{"compound": "monoclinic Cu2GeS3", "measured": "formation enthalpy = -213.7 kJ/mol (298 K, EMF)", "method": "HSE06", "E_f [eV per atom]": -0.43}
{"compound": "Bi2S3", "space_group": "R-3m", "measured": "Bi2S3 (Pnma): cohesive energy = 2.89 eV per atom (heats of formation); Bi2S3 (orthorhombic, Pnma): density = 6.78 g/cm³ (298 K)", "method": "r2SCAN+rVV10", "crystal density [g/cm³]": 6.52, "energy relative to competing phases [meV per atom]": 33, "crystal binding energy relative to isolated atoms [eV per atom]": 3.29}